| crystal | symmetry | case | functional | result |
|---|---|---|---|---|
| Al6NbTi (010) | No. 12 | 5.7 Å film | PET-OMat-S (machine-learned potential) | γ_surf 1.80 J/m2 |
| CaYPS | R3m | - | DFT-LDA | theoretical electronic band gap 0.22 eV |
| NiAs-type AlP | No. 194 | Sn replacing Al (Sn_Al), 1 in 36 | r2SCAN meta-GGA | unit-cell edge length a 3.602 Å; cell length c 5.749 Å; average distance from the dopant site to its 6 nearest neighbors 2.623 Å; volume change per atom 1.012 % |
| CaH2F4 | Fddd | (010) surface, 12.6 Å film | DFT (PBEsol) | VBM depth below vacuum 8.72 eV |